DFT results

BaTeO4 (P21/c) | DFT (r2SCAN) | electron effective mass: 0.61 mₑ
monoclinic Sr3La2PuN6 (C2/m) | DFT (r2SCAN) | electron effective mass: 4.70 mₑ
monoclinic K2CdNpSe4 (P2/m) | r2SCAN+rVV10 | electron effective mass: 14.00 mₑ
monoclinic USnSe3 (P21/m) | r2SCAN+rVV10 | electron effective mass: 3.50 mₑ
triclinic SrAg2CuCl6 (P1) | r2SCAN+rVV10 | electron effective mass: 21.00 mₑ
Zn(OH)2 (P212121) | DFT (r2SCAN) | electron effective mass: 0.44 mₑ
Cs2CaMnBr6 (P-3m1) | r2SCAN+U+rVV10 | electron effective mass: 11.00 mₑ
perovskite calcium hafnium sulfide | DFT (r2SCAN) | electron effective mass: 0.57 mₑ
monoclinic KNaMnBr4 (P21/m) | r2SCAN+U+rVV10 | electron effective mass: 0.43 mₑ
orthorhombic Y2OSe2 (Ibam) | DFT (r2SCAN) | electron effective mass: 0.41 mₑ
cubic Mg3Al2Si3O12 (Ia-3d) | DFT (r2SCAN) | electron effective mass: 0.42 mₑ
Na3FePd2O6 (P-1) | r2SCAN+U | electron effective mass: 4.30 mₑ
triclinic C10H4Br4N2 (P-1) | r2SCAN+rVV10 | electron effective mass: 8.20 mₑ
tetragonal Ba2ScO3Br (P4/nmm) | DFT (r2SCAN) | electron effective mass: 0.77 mₑ
trigonal RbMnOsO6 (P312) | DFT (r2SCAN) | electron effective mass: 7.20 mₑ
triclinic BaCr(BO3)2 (P-1) | r2SCAN+U | electron effective mass: 1.20 mₑ